First-principles data

Compound & Symmetry & Case & Method & Result \\
\hline
Ag2 O4 Si1 Zn1 & Pc & Cu_Zn, 1 in 4 & HSE06 & theoretical largest eigenvalue gap in the neighborhood of the Fermi level 2.113 eV; theoretical HOMO-LUMO energy gap ΔEHL 2.113 eV; net magnetic moment of the simulation cell (spin only) 1 μ_B; maximum site-projected spin moment 0.767 μ_B \\
Be1 Cd1 Mg1 Se3 & Cc & - & r2SCAN & directionally averaged hole effective mass (harmonic mean) 0.519 m_e; enthalpy of mixing ΔH_mix from the Cc end members Be2CdSe3 and Mg2CdSe3 9.781 meV/atom \\
Rh4 Sb1 Zn3 & I4/mmm & (100) surface plane, 6.5 Å film & r2SCAN+D3(BJ) & work function 4.69 eV \\
L21 NbCo2Al & - & Si_Al, 1 in 8 & PBEsol & lattice parameter along the a axis 5.886 Å; doped-site bond distance d_avg, averaged over the 8 nearest neighbours 2.509 Å; relative change in volume per atom -0.438 % \\